{"formula": "surface decomposition of CH3CCHC(CH3)O* to CH3CCHCCH3* + O* on the Al termination of θ-CuAl2(001)", "xc": "harmonic transition-state theory on RPBE//rev-vdW-DF2", "log10 k_fwd (s⁻¹) at 200 °C": 10.3, "log10 k_fwd (s⁻¹) at 300 °C": 10.8, "log10 k_fwd (s⁻¹) at 400 °C": 11.2, "log10 of the reverse rate constant in s⁻¹ at 300 °C, per site at unit coverages": -0.6}
{"formula": "a free-standing (001) film of 6 cation layers cut from antipolar orthorhombic (Pbca) HfO2", "case": "indexed on a 10.0 × 5.2 × 5.0 Å cell, with 5 H2O taken up on each face per 52 Å² cell", "xc": "r2SCAN on r2SCAN+rVV10 geometries", "remark": "not checked against measurements; some molecules are loosely bound and turn easily; sensitive to the arrangement of H", "magnitude of the vacuum potential step across the slab [eV]": 0.01}
{"formula": "gaseous ZnMe(SiH3)", "case": "name: methyl(silyl)zinc", "xc": "r2SCAN-D4//ωB97X-D3(BJ)", "remark": "not checked against measurements", "ionisation energy (vertical) [eV]": 8.91, "IP_ad [eV]": 8.44}
{"formula": "alpha-cristobalite SiO2 (101) surface carrying 4.9 × 10¹⁴ single silanols/cm²", "case": "band of the bend of CH bonded to two C (mixed with the C-C stretch of CH bonded to two C; the highest in wavenumber of 7 such; one mode per cell) at the reacting site after the step O-H* + SiPh(OMe)3 → O-SiPh(OMe)2* + MeOH, cell area 1.6 nm²", "xc": "PBEsol", "remark": "such values missed their lab check in r2SCAN+rVV10; the product may have lower forms", "harmonic frequency [cm-1]": 1415}
{"formula": "titanium(III) nitride (TiN)", "sg": "Fm-3m, #225", "case": "randomly distributed N vacancies, c = 2.9/100 per lattice site, or 6% relative to N sites only", "xc": "PBEsol", "rms displacement u_rms of atoms from their lattice sites [Å]": 0.04, "largest principal strain against the perfect crystal at equal volume (in any cell, uncertain by up to 2 points) [%]": 0.2}
{"formula": "a 2-atom Ir cluster on monolayer h-BN", "case": "lowest flat-lying form", "xc": "r2SCAN+rVV10", "smallest Ir-Ir separation within the cluster [Å]": 2.31, "min. distance to a surface nitrogen atom [Å]": 2.15, "total Bader charge of the cluster [e]": -0.06, "Σm_Hirshfeld over the cluster atoms (spin only) [μ_B]": 1.9, "binding energy of the cluster to the surface, relative to the free cluster in the same frozen geometry (positive if bound) [eV]": 0.93}
{"formula": "gaseous RuCpH", "case": "name: (cyclopentadienyl)hydridoruthenium", "xc": "ωB97M-V without VV10//ωB97X-D3(BJ)", "dipole moment μ [D]": 2.23}
{"formula": "HI adsorbed on β-Si3N4(0001) with 6.0 NH2 and 6.0 NH per nm²", "case": "coverage 0.67 per nm², intact", "xc": "HSE06-D3//r2SCAN+rVV10", "remark": "not checked against measurements; at best metastable, as a reacted form is lower in r2SCAN+rVV10", "binding energy to the surface (negative if bound) [eV]": -0.34}
{"formula": "Ta(CH3O)3 on Si-terminated TaSi2(10-12)", "xc": "optB88-vdW//rev-vdW-DF2", "remark": "the same calculation in rev-vdW-DF2 missed its lab check; the surface itself rearranges", "ΔE_form (ref. Ta(s), CH4(g), H2O(g), H2(g)) [eV]": -0.61}
{"formula": "gas-phase reaction SbH2(NiPr2) → SbH2(NHiPr) + propene", "xc": "ωB97M-V//PBE0-D3(BJ) in PySCF", "remark": "not checked against measurements", "one-step activation enthalpy at 298 K [kJ/mol]": 262.1}
{"formula": "the aqueous cleavage of the Si-O bond of Si(OH)3-OSi(OH)3 (a cluster model of SiO2) by HF2⁻", "case": "1 further explicit water, etchant at 1 mol/L, associative path", "xc": "ωB97M-V/SMD//B3LYP-D4", "remark": "this method missed its lab check; with so few waters the separated reactants lie too high, so the etchant seems too reactive", "electronic energy of the entrance-channel complex relative to the separated-reactant asymptote [kJ/mol]": -79.6, "Eel(TS1, Si-F formation) − Eel(separated reactants) [kJ/mol]": -43.6, "electronic energy of the intermediate adduct with respect to the isolated reactants [kJ/mol]": -63.2, "electronic energy ΔEel of the second TS (H transfer with rupture of the Si–O bond) referenced to the infinitely separated reactants [kJ/mol]": -44.3, "electronic energy of the product complex relative to the isolated reactants [kJ/mol]": -77.1}
{"formula": "cyclo[C(CO)CCHCHCH] adsorbed on Pt(111)", "xc": "RPBE//rev-vdW-DF2", "remark": "the same calculation in rev-vdW-DF2 missed its lab check", "energy of formation from H2O(g), CH4(g) and H2(g) [eV]": 9.21}
{"formula": "pristine CoSi2(111) terminated by a complete Si–Co–Si triple layer", "case": "N atom (bonded to 2 C and Hf) of intact adsorbed Hf(NMe2)4, 0.91 nm⁻² coverage", "xc": "RPBE ΔSCF on r2SCAN+rVV10 geometries", "remark": "not checked against measurements; the hole is probably overscreened in this small cell", "ΔBE(N 1s) vs. N bonded to 2 C and Hf in Hf(NMe2)4(g) after adding Φ of the adsorbate-free surface [eV]": 0.35}
{"formula": "gaseous FeCpEt(CO)⁺", "case": "doublet, cation of: carbonyl(cyclopentadienyl)(ethyl)iron", "xc": "ωB97M-V//ωB97X-D3(BJ)", "E_elec(S = 3/2) − E_elec(S = 1/2) [eV]": 0.45}
{"formula": "a-In–Ga–Zn–O with cation ratio In:Ga:Zn = 5:1:6", "case": "O atom (bonded to 2 In and 2 Zn; 3.66 Å from the defect) at an O vacancy (charge 0; the missing O was bonded to 2 In and 2 Zn; nearest metals Zn at 2.1 Å, In at 2.3 Å, Zn at 2.3 Å, In at 2.5 Å and Zn at 2.9 Å)", "xc": "LAK on r2SCAN geometries", "remark": "such values missed their lab check; a learned potential made the glass; it may ionize in a larger cell", "¹⁷O C_Q [MHz]": 1.72}
{"formula": "gaseous Si2H5(NiPr2)", "case": "name: (diisopropylamino)disilane", "xc": "ωB97M-V//ωB97X-D3(BJ)", "energy of the relaxed cation relative to the cation at the neutral geometry [eV]": -0.32}
{"formula": "nitrogen-doped polar orthorhombic Hf0.5Zr0.5O2 (space group Pca2_1), N on 6.25% of anion sites, compensating V_O on 3.12% of O sites", "case": "mechanically free, single Hf16Zr16O58N4 SQS, monodomain, long axis as 1, polarization as 3, sign of P taken from the fluorite reference", "xc": "r²SCAN", "remark": "not checked against measurements; functionals disagree widely", "stress-form piezoelectric constant (e33) [C m⁻²]": -0.29}
{"formula": "two-atom system of uncharged Na and Os in free space", "case": "lowest state found, referenced to the free atoms", "xc": "scalar-relativistic PBE0", "remark": "not checked against measurements; lacks spin-orbit coupling, which matters here", "interatomic potential energy U(r) at r = 1.5 Å [eV]": 11.20, "interatomic potential energy U(r) at r = 1.6 Å [eV]": 7.737, "interatomic potential energy U(r) at r = 1.8 Å [eV]": 3.033, "interatomic potential energy U(r) at r = 2 Å [eV]": 0.720, "interatomic potential energy U(r) at r = 2.2 Å [eV]": -0.452, "interatomic potential energy U(r) at r = 2.4 Å [eV]": -1.001}
{"formula": "*SiHN(C(CH3)(NCH3))(CH3) dissociation to *Me-amd + *SiH on the Ni termination of δ-Ni2Si(100) (unit cell with b < a < c)", "case": "Me-amd: N,N'-dimethylacetamidinate", "xc": "harmonic transition-state theory on optB88-vdW//rev-vdW-DF2", "remark": "the same calculation in rev-vdW-DF2 missed its lab check on barriers", "log10 k_fwd (s⁻¹) at 200 °C": 6.0, "log10 k_fwd (s⁻¹) at 300 °C": 7.2, "log10 k_fwd (s⁻¹) at 400 °C": 8.0, "log10 of the reverse rate constant in s⁻¹ at 300 °C, per site at unit coverages": 8.6}
{"formula": "Ru(O)H + H channel of gas-phase Ru(O)H2 dissociation", "xc": "PBE0-D3(BJ)//ωB97X-D3(BJ)", "remark": "not checked against measurements", "bond cleavage energy at 0 K [eV]": 2.66}
{"formula": "gaseous SiFBr", "case": "name: bromofluorosilylene", "xc": "B2GP-PLYP-D3(BJ)//ωB97X-D3(BJ)", "ionisation energy (vertical) [eV]": 10.13, "IP_ad [eV]": 9.75}
{"formula": "CH3N(CH)CHCH(O)N(CH3)CH3/Co(0001) adsorption system", "xc": "RPBE//rev-vdW-DF2", "remark": "the same calculation in rev-vdW-DF2 missed its lab check", "formation energy referenced to gas-phase CH4, NH3, H2O and H2 [eV]": 9.94}
{"formula": "Bi-doped Si (Fd-3m, 3.9×10²⁰ cm⁻³, 0.781 at.% substitutional Bi)", "case": "periodic charge-neutral doping, pristine r2SCAN lattice constants, SOC not included", "xc": "TASK on r2SCAN geometries", "remark": "not checked against measurements", "scattering potential of the dopant for conduction electrons (product of cell volume and r.m.s. matrix element, wave vector change 0.58 Å⁻¹, 0.04 eV from the band edge) [eV Å³]": 68}
{"formula": "amorphous In-Zn oxide (In:Zn = 5:1)", "case": "O atom (bonded to 2 In and 2 Zn at 1.98 to 2.34 Å), defect-free, quenched sample 1", "xc": "r2SCAN with semicore states", "remark": "such values missed their lab check; a learned potential made the glass", "¹⁷O C_Q [MHz]": 2.86}
{"formula": "polar orthorhombic HfO2 (space group 29) with cation-site Ca at 6.25% and compensating O vacancies on 3.12% of the O sublattice", "case": "0 GPa, one Hf30Ca2O62 quasirandom supercell, spatially uniform +P to −P switching, tetragonal pathway", "xc": "HSE06 on r2SCAN+rVV10 geometries", "remark": "the tetragonal structure is distorted", "computed energy gap (at the transition state) [eV]": 5.4}
{"formula": "Mo(110) slab with a p(2×1) array of O adatoms in threefold-coordinated hollows (½ monolayer)", "case": "C atom (in CO; bonded to O, and to 2 Mo of the surface) of reacted Mo(CO)6 (split into C5MoO5 (on Mo and O) and CO (on Mo)), 0.89 nm⁻² coverage", "xc": "r2SCAN ΔSCF on r2SCAN+rVV10 geometries", "remark": "its lab check passed, but had no case like this; other products may be lower", "binding energy of the C 1s photoemission line (zero at the Fermi level, calibrated using one measured line) [eV]": 285.20}
{"formula": "am-In2O3", "case": "In atom (with a share of the trapped electrons; neighbours O at 2.18, 2.19, 2.20 and 2.23 Å; nearest metal In at 2.86 Å; 1.82 Å from the defect) at an O vacancy (charge 0; the missing O was bonded to 3 In; nearest metals In at 1.8 Å, In at 1.8 Å, In at 2.5 Å, In at 3.4 Å and In at 3.7 Å)", "xc": "r²SCAN", "remark": "not checked against measurements; a learned potential made the glass; with the core hole its sign may differ", "In 1s binding energy shift in the initial-state approximation, relative to the In mean in the pristine film [eV]": 0.74, "initial-state contribution to the In 1s binding energy shift, referenced to the same atom with no defect present [eV]": 0.38}
{"formula": "IrCl⁺ + CO + 2e⁻ channel in electron ionization of gas-phase IrCl(CO)", "xc": "B2GP-PLYP-D3(BJ)//ωB97X-D3(BJ)", "remark": "not checked against measurements", "thermochemical reaction threshold ΔE(0 K) [eV]": 11.82}
{"formula": "otherwise H-passivated (110) surface of Si", "case": "band of the bend of GeH bonded to Ge and two Si (2 modes per cell) at the reacting site after the step Si2H6(g) → Si2H5* + H* (at two bonded surface atoms (bare Ge and bare Ge)), cell area 1.3 nm²", "xc": "r2SCAN+rVV10", "remark": "the product may have lower forms", "intensity-weighted average harmonic wavenumber [cm-1]": 579, "harmonic wavenumber ν̃ of the deuterated analogue (D instead of H) [cm-1]": 414}
{"formula": "two-atom system of uncharged Kr and I in free space", "case": "lowest state found, head-on (180° c.m. scattering), c.m. energies", "xc": "scalar-relativistic LDA", "remark": "not checked against measurements", "distance of closest approach at 1000 eV [Å]": 0.691, "distance of closest approach at 3000 eV [Å]": 0.4846}
{"formula": "a-In–Ga–Zn–O with cation ratio In:Ga:Zn = 1:4:1", "case": "O atom (bonded to 1 In and 2 Ga; 1.86 Å from the defect) at an O vacancy holding two H (charge +2; as one H on metal and a hydroxyl; the missing O was bonded to 1 In and 2 Ga; nearest metals Ga at 1.6 Å, Ga at 2.0 Å, In at 2.6 Å, Ga at 3.2 Å and Ga at 3.3 Å)", "xc": "r²SCAN", "remark": "such values missed their lab check; a learned potential made the glass", "¹⁷O C_Q [MHz]": 4.96, "quadrupolar asymmetry parameter ηQ": 0.13}
{"formula": "hydroxylated m-ZrO2(-111) surface (4.5 bridging OH/nm²)", "case": "reaction O-H* + MoCl5 → O-MoCl4* + HCl at a full inhibitor layer of aniline (bound by aniline + OH* → C6H6N* + H2O; 2.3 per nm²), 1.33 nm² supercell", "xc": "rev-vdW-DF2//r2SCAN+rVV10", "remark": "not checked against measurements", "reaction energy before product desorption, relative to the separated reactants [eV]": -0.63}